First-principles data

| Formula | Space group | Method | Permittivity at 633 nm (ε1) | Permittivity at 633 nm (ε2) |
|---|---|---|---|---|
| orthorhombic ZnSc4Se3 (zinc scandium selenide) | Cmmm | r²SCAN | -0.87 | 10 |